DFT results

PBEsol on HSE06 geometries predicts that a Ge dangling bond (backed by three Ge) (charge +1; 0.3 Å into the Ge from the interface; nearest its centre are Ge at 0.0 Å, O at 1.8 Å and Ge at 2.5 Å) in a stack of Ge(001) with an overlayer of Al<sub>2</sub>O<sub>3</sub> (remark: atoms' shifts narrowly missed their lab check; one small model of the interface; includes a wider rearrangement of the stack) has a defect-induced initial-state Ge 2p CLS of a single atom at 0.0 Å from the centre of the defect of 0.92 eV, a defect-induced initial-state O 1s CLS of a single atom at 1.8 Å from the centre of the defect of 2.67 eV, an initial-state Ge 2p core-level shift (CLS) in binding energy due to the defect for a single atom at 2.5 Å from its centre (lower in value of 2 inequivalent sites there) of 0.18 eV, a defect-induced ΔE<sub>B</sub>(Ge 2p) (initial state, averaged over 2 atoms 2.5 Å from the defect center, higher of 2 distinct values there) of 0.32 eV, a defect-induced initial-state O 1s CLS of a single atom at 2.8 Å from the centre of the defect of -0.48 eV and a defect-induced initial-state Al 2p CLS of a single atom at 3.0 Å from the centre of the defect of 0.86 eV.